{"compound": "amorphous InGaZnO4 (cooled at 270 K/ps)", "system": "O atom (bonded to 2 Ga and 1 Zn; 2.97 Å from the defect) at an O vacancy holding one H (charge +1; as H on metal; the missing O was bonded to 1 Ga and 3 Zn; nearest metals Ga at 1.8 Å, Zn at 2.1 Å, Zn at 2.3 Å, Zn at 2.8 Å and Zn at 2.9 Å)", "method": "LAK on r2SCAN geometries", "remark": "such values missed their lab check; a learned potential made the glass", "quadrupole coupling C_Q of ¹⁷O [MHz]": 4.41}